Ba3SiO in Pm-3m | r²SCAN+rVV10 | elastic shear modulus: 29.2 GPa | Young's modulus E: 72.1 GPa | ν: 0.23 | density ρ: 4.98 g/cc | bulk modulus: 45.1 GPa | elastic anisotropy (universal index): 0.05
TaTi2Te6 in C2/m, No. 12 | r²SCAN+rVV10 | elastic shear modulus: 22.2 GPa | Young's modulus E: 54.0 GPa | ν: 0.22 | density ρ: 7.01 g/cc | bulk modulus: 28.2 GPa | elastic anisotropy (universal index): 1.5
Al9PtCa in P6_3/mmc, No. 194 | DFT (r2SCAN) | elastic shear modulus: 33.5 GPa | Young's modulus E: 88.7 GPa | ν: 0.32 | density ρ: 3.92 g/cc | bulk modulus: 81.5 GPa | elastic anisotropy (universal index): 0.77
Ru5MnV4 in P4/mmm, No. 123 | DFT (r2SCAN) | elastic shear modulus: 106 GPa | Young's modulus E: 276 GPa | ν: 0.30 | density ρ: 9.40 g/cc | bulk modulus: 233 GPa | elastic anisotropy (universal index): 0.04
La2Rh3PdP4 in P-4m2 | DFT (r2SCAN) | elastic shear modulus: 62.2 GPa | Young's modulus E: 164 GPa | ν: 0.32 | density ρ: 7.87 g/cc | bulk modulus: 153 GPa | elastic anisotropy (universal index): 0.56
CuCo5Sc6 in Immm, No. 71 | DFT (r2SCAN) | elastic shear modulus: 61.0 GPa | Young's modulus E: 151 GPa | ν: 0.24 | density ρ: 5.48 g/cc | bulk modulus: 95.6 GPa | elastic anisotropy (universal index): 0.00
Sn2Ga3RhLa3 in P-62m, No. 189 | DFT (r2SCAN) | elastic shear modulus: 33.1 GPa | Young's modulus E: 84.5 GPa | ν: 0.28 | density ρ: 7.18 g/cc | bulk modulus: 61.7 GPa | elastic anisotropy (universal index): 1.3
Cu6Mg6Ca in Immm, No. 71 | DFT (r2SCAN) | elastic shear modulus: 31.5 GPa | Young's modulus E: 82.2 GPa | ν: 0.30 | density ρ: 4.34 g/cc | bulk modulus: 69.3 GPa | elastic anisotropy (universal index): 1.2
AlIr2TiLa in I-4m2, No. 119 | DFT (r2SCAN) | elastic shear modulus: 21.0 GPa | Young's modulus E: 59.9 GPa | ν: 0.43 | density ρ: 10.3 g/cc | bulk modulus: 141 GPa | elastic anisotropy (universal index): 1.3
Sc3AsTe3 in P6_3/m, No. 176 | r²SCAN+rVV10 | elastic shear modulus: 26.7 GPa | Young's modulus E: 65.4 GPa | ν: 0.22 | density ρ: 4.65 g/cc | bulk modulus: 39.1 GPa | elastic anisotropy (universal index): 0.14
YbB4 in P4/mbm, No. 127 | DFT (r2SCAN) | elastic shear modulus: 136 GPa | Young's modulus E: 320 GPa | ν: 0.17 | density ρ: 7.15 g/cc | bulk modulus: 163 GPa | elastic anisotropy (universal index): 0.50; vs lab value: density = 7.24 g/cm³ (tetragonal, theoretical density)
Ca4PtGe3 in Pmm2 | DFT (r2SCAN) | elastic shear modulus: 29.5 GPa | Young's modulus E: 74.4 GPa | ν: 0.26 | density ρ: 4.83 g/cc | bulk modulus: 51.8 GPa | elastic anisotropy (universal index): 0.12
C4H10N2O10Zn in C2/c, No. 15 | r²SCAN+rVV10 | elastic shear modulus: 6.7 GPa | Young's modulus E: 18.7 GPa | ν: 0.39 | density ρ: 2.19 g/cc | bulk modulus: 25.2 GPa | elastic anisotropy (universal index): 5.2
YScAgAu in F-43m | DFT (r2SCAN) | elastic shear modulus: 25.2 GPa | Young's modulus E: 69.1 GPa | ν: 0.37 | density ρ: 8.46 g/cc | bulk modulus: 91.5 GPa | elastic anisotropy (universal index): 0.02
Ga2RhCa6 in P-62m, No. 189 | DFT (r2SCAN) | elastic shear modulus: 18.2 GPa | Young's modulus E: 46.7 GPa | ν: 0.28 | density ρ: 3.17 g/cc | bulk modulus: 35.4 GPa | elastic anisotropy (universal index): 0.38
GaPtMg2 in P6_3/mmc, No. 194 | DFT (r2SCAN) | elastic shear modulus: 53.3 GPa | Young's modulus E: 135 GPa | ν: 0.27 | density ρ: 7.35 g/cc | bulk modulus: 93.7 GPa | elastic anisotropy (universal index): 0.16